First-principles data

orthorhombic Hf3Rh6Zn2Ga (Immm, orthorhombic), at 15 GPa by PET-OMAD-S (machine-learned potential) (remark: without LO-TO splitting) => highest Γ-point phonon frequency 236 cm⁻¹
orthorhombic GaAl3N3P (Amm2, orthorhombic) by HSE12s => computed direct band gap 0.338 eV, directional harmonic mean hole mass ⟨1/m_h*⟩⁻¹ 0.327 m₀
cubic VFe4Pd (F-43m, cubic), in the NbFe4Pd lattice by rev-vdW-DF2 (remark: doubtful) => electronic DOS in a window of about ±0.2 eV centered on the Fermi energy 1.005 states/eV per atom, electron spin polarization in an energy window around E_F -8.18 %, maximum atom-resolved spin moment 1.884 μ_B
monoclinic Ti2NbC (C2/m, monoclinic) by HISS => computed band gap 0.00 eV
L12 MnNi3 (Pm-3m, cubic), +1.6% equibiaxial strain in (001) by HSE12s => magnetic moment 1.77 μB/atom; vs measured: unstrained MnNi3 (Cu3Au(L1_2) type, ordered, Pm-3m): saturation moment per atom 1.1 μB (extrapolated to 0 K, highest reported value)
trigonal Co2AlGe2 (P-3m1, trigonal), (0001) plane strained biaxially by +2%, remaining dimensions unchanged by HSEsol+SOC => computed band gap 0.00 eV
TaAu2 (P63/mmc) by r²SCAN => formation energy per atom 0.13 eV atom⁻¹
Nb2Co (I4/mcm) by SevenNet-0 (machine-learned potential) => formation energy per atom -0.19 eV atom⁻¹